Calculated properties

Q: What does LDA give for RbLiS [P4/nmm]?
A: The hole mass (harmonic mean over directions) is 0.981 m_e.

Task: estimate the LDA result for w-BN [P63mc] (at 10 GPa).
Answer: hole mass (harmonic mean over directions) 0.701 m_e

Task: estimate the optB88-vdW result for NaInSe2 [R-3m].
Answer: hole mass (harmonic mean over directions) 0.645 m_e

Task: estimate the PBEsol result for MgGeN2 [P3m1] (remark: doubtful: the gap is so narrow that the bands may be inverted).
Answer: hole mass (harmonic mean over directions) 0.373 m_e

Q: What does PBEsol give for ordered Sc0.5Ga0.5N [P3m1]?
A: The hole mass (harmonic mean over directions) is 2.299 m_e, the shear modulus (Hill average) is 58.13 GPa, the Young's modulus (Hill average) is 155.3 GPa, the elastic constant C11 is 259.6 GPa and the elastic constant C12 is 121.3 GPa.

Task: estimate the PBEsol result for ceria (CeO2) [Fm-3m] (+1% axial strain in the [111] direction) (remark: doubtful).
Answer: hole mass (harmonic mean over directions) 1.350 m_e

Q: What does PBEsol give for Li2CaPbO4 [I-42m]?
A: The hole mass (harmonic mean over directions) is 3.488 m_e, the elastic constant C11 is 194.9 GPa, the elastic constant C12 is 53.03 GPa, the elastic constant C13 is 45.16 GPa and the elastic constant C33 is 60.70 GPa.

Task: estimate the LDA result for wurtzite ZnO.
Answer: hole mass (harmonic mean over directions) 0.509 m_e
In the lab, it shows a hole mass of 0.59 m_e (wurtzite).